Within HISS, a regular Si-O bond near the interface of amorphous La2O3 on amorphous SiO2 (2.7 Å into the amorphous SiO2 from interface 1, total charge 0, reaction: Si-O + NH3 → Si-NH2 + H-O) (remark: one path at one site in one model; not checked against measurements) is found to have an energy of the initial state with respect to the neutral site plus free NH₃ of -0.38 eV, an apparent activation energy relative to the separated neutral site and gas-phase NH₃ of 2.42 eV and a ΔEFS vs. neutral site + NH₃(g) of -0.47 eV.